DFT results

DFT (PBEsol) run on w-AlN:B with B at 4.17% of cation sites, (0001) thin film, in-plane biaxial strain -2%, one Al46B2N48 quasirandom supercell, homogeneous ferroelectric switching along the path through the planar h-BN-like configuration finished: spontaneous polarization (half the charge switched along c) = 145.9 μC/cm²
DFT-LDA run on w-GaN:Sc with Sc at 33.3% of cation sites, (0001) thin film, in-plane biaxial strain -3%, one Ga32Sc16N48 quasirandom supercell, homogeneous ferroelectric switching along the path through the planar h-BN-like configuration finished: spontaneous polarization (half the charge switched along c) = 134.2 μC/cm²
r2SCAN+rVV10 run on w-Al0.67Sc0.33N:B with B at 8.33% of cation sites, (0001) thin film, in-plane biaxial strain -2%, one Al28Sc16B4N48 quasirandom supercell, homogeneous ferroelectric switching along the path through the planar h-BN-like configuration finished: spontaneous polarization (half the charge switched along c) = 111.8 μC/cm², mean travel of the anions relative to the cations = 1.038 Å, effective charge of an anion over its travel = -2.97 e
DFT (r2SCAN) run on polar orthorhombic (Pca21) HfO2, (011) film at +2% biaxial strain, uniform polarization reversal with the polar and spacer layers swapping roles (remark: not checked against measurements) finished: spontaneous polarization (half the charge switched along c) = 45.6 μC/cm²
DFT-LDA run on w-GaN:Y with Y at 33.3% of cation sites, stress-free, one Ga32Y16N48 SQS, homogeneous ferroelectric reversal along the path through the layered-hexagonal nonpolar reference finished: spontaneous polarization (half the charge switched along c) = 107.8 μC/cm²
r2SCAN+rVV10 run on w-Al0.67Sc0.33N:Ga with Ga at 50% of cation sites, stress-free, one Ga24Sc16Al8N48 SQS, homogeneous ferroelectric reversal along the path through the layered-hexagonal nonpolar reference finished: spontaneous polarization (half the charge switched along c) = 116.1 μC/cm², mean travel of the anions relative to the cations = 1.159 Å, effective charge of an anion over its travel = -3.01 e
DFT (PBEsol) run on w-AlN:B with B at 16.7% of cation sites, (0001) thin film, in-plane biaxial strain -3%, one Al40B8N48 quasirandom supercell, homogeneous ferroelectric switching along the path through the planar h-BN-like configuration finished: spontaneous polarization (half the charge switched along c) = 156.9 μC/cm²
DFT (PBEsol) run on w-ZnO:Mg with Mg at 16.7% of cation sites, (0001) thin film, in-plane biaxial strain -2%, one Zn40Mg8O48 quasirandom supercell, homogeneous ferroelectric switching along the path through the planar h-BN-like configuration finished: spontaneous polarization (half the charge switched along c) = 92.9 μC/cm²
DFT (r2SCAN) run on w-AlN:Sc with Sc at 50% of cation sites, (0001) thin film, in-plane biaxial strain -1%, one Al24Sc24N48 quasirandom supercell, homogeneous ferroelectric switching along the path through the planar h-BN-like configuration finished: spontaneous polarization (half the charge switched along c) = 96.8 μC/cm²
r2SCAN+rVV10 run on w-AlN:Sc with Sc at 16.7% of cation sites, (0001) thin film, in-plane biaxial strain +2%, one Al40Sc8N48 quasirandom supercell, homogeneous ferroelectric switching along the path through the planar h-BN-like configuration finished: spontaneous polarization (half the charge switched along c) = 111.9 μC/cm², mean travel of the anions relative to the cations = 1.022 Å, effective charge of an anion over its travel = -3.05 e
r2SCAN+rVV10 run on wurtzite GaN doped with 16.7% Sc on the cation sites, with the dopants aligned in continuous columns along the c axis, Ga40Sc8N48 cell relaxed to zero stress, spatially uniform P reversal passing through the layered hexagonal configuration finished: spontaneous polarization (half the charge switched along c) = 125.4 μC/cm², mean travel of the anions relative to the cations = 1.233 Å, effective charge of an anion over its travel = -2.99 e
DFT-LDA run on ZnO in the wurtzite structure, (0001)-oriented film at +1% epitaxial strain, biaxial, uniform switching through the hexagonal layered (h-BN-type) phase finished: spontaneous polarization (half the charge switched along c) = 83.7 μC/cm²
DFT (PBEsol) run on orthorhombic Pca2₁ ZrO2, (001) film, +2% biaxial strain, homogeneous switching via the tetragonal phase (remark: not checked against measurements) finished: spontaneous polarization (half the charge switched along c) = 46.5 μC/cm²
DFT-LDA run on AlN in the wurtzite structure, (0001)-oriented film at +3% epitaxial strain, biaxial, uniform switching through the hexagonal layered (h-BN-type) phase finished: spontaneous polarization (half the charge switched along c) = 120.9 μC/cm²